{"compound": "Sr2Sc2InGa", "space_group": "Imma", "method": "r2SCAN", "crystal density [g/cm^3]": 4.067, "avg. NN distance rNN [Å]": 3.015, "a [Å]": 7.004, "length of lattice vector b [Å]": 7.030, "lattice parameter c [Å]": 14.92, "average distance from In to its 4 nearest neighbors [Å]": 2.957}
{"compound": "ZrHfN₂O", "space_group": "I4mm, No. 107", "method": "PBEsol", "mean atomic volume [Å3/atom]": 17.3}